Computed values

DFT (r2SCAN) predicts that a Zn atom (bonded to 4 O; 3.94 Å from the defect) at an O vacancy (charge 0; the missing O was bonded to 2 In, 1 Ga and 1 Zn; nearest metals In at 2.1 Å, Zn at 2.2 Å, In at 2.3 Å, Ga at 2.4 Å and Zn at 3.3 Å) in amorphous InGaZnO<sub>4</sub> (a-InGaZnO<sub>4</sub>) (remark: such values missed their lab check; a learned potential made the glass) has an electric quadrupole interaction constant C_Q(⁶⁷Zn) of 31.3 MHz and a quadrupolar asymmetry of 0.30.
hybrid DFT (HSE06) gives the W<sub>Ti</sub> defect in rutile TiO<sub>2</sub> (charge +1, spin 1/2, about D2h symmetry, nucleus: Ti with 6 O at 1.93 to 1.99 Å, 2.98 Å from the atom with the most spin, mean of 2 alike) (remark: hardly checked against measurements for such a metal) a ⁴⁷Ti Fermi contact term a<sub>iso</sub> of -8.22 MHz and a dipolar hyperfine constant T for ⁴⁷Ti (A∥ = a<sub>iso</sub> + 2T) of -0.22 MHz.
transition-state theory on r2SCAN+rVV10 (no better than guessing on published processes) predicts that the initial uptake of RuO4 after the inhibitor bis(dimethylamino)dimethylsilane (100 Pa; a layer with a one-molecule gap in each cell wherever it stays) on bare TiN(100) versus amorphous Si3N4 with 4.3 NH2 and 4.3 NH per nm² (precursor at 10 Pa) (remark: this method missed its lab check on sticking probabilities; first steps on ideal surfaces, not a film's selectivity; one patch of a glass that a learned potential made; the limits are for a further step that takes 1 s or no time; the slab has a lower form; this approach missed its lab check on selectivity; uptake on TiN(100) is rough) has a lower limit of log10 of the uptake rate on TiN(100) over that on Si<sub>3</sub>N<sub>4</sub> at 150 °C of 7.5, a lower limit of log10 of the uptake rate on TiN(100) over that on Si<sub>3</sub>N<sub>4</sub> at 250 °C of 6.9, a lower limit of log10 of the uptake rate on TiN(100) over that on Si<sub>3</sub>N<sub>4</sub> at 350 °C of 6.4, an upper-bound log10 uptake-rate ratio TiN(100)/Si<sub>3</sub>N<sub>4</sub> at 150 °C of 10.4, an upper-bound log10 uptake-rate ratio TiN(100)/Si<sub>3</sub>N<sub>4</sub> at 250 °C of 9.2 and an upper-bound log10 uptake-rate ratio TiN(100)/Si<sub>3</sub>N<sub>4</sub> at 350 °C of 8.4.
r2SCAN ΔSCF on r2SCAN+rVV10 geometries predicts that a C atom (in C4H14N3Zr; bonded to 3 H and N; one of 4 alike) of the adsorbed product of the step N-Zr(NMe2)3* + NH3 → N-Zr(NH2)(NMe2)2* + HNMe2 (earlier: Zr(NMe2)4 binds at N-H and loses NMe2 as HNMe2) on NH<sub>2</sub>- and NH-covered beta-phase Si<sub>3</sub>N<sub>4</sub>(0001) (6.0 and 6.0 per nm², respectively) (coverage 0.67 × 10¹⁴ cm⁻²) (remark: not checked against measurements; the product may have lower forms) has a ΔBE(C 1s) relative to C bound to 3 H and N in Zr(NMe2)4(g) of -1.77 eV, an initial-state contribution to the C 1s core-level shift relative to C bonded to 3 H and N in gas-phase Zr(NMe2)4 of -0.88 eV and a final-state (screening) part of the C 1s shift (relative to C bonded to 3 H and N in gaseous Zr(NMe2)4) of -0.89 eV.